First-principles data

GaSiO3 in P-31m, (11-20) surface, 9.4 Å film | DFT (PBEsol) | conduction band minimum below the vacuum level 4.15 eV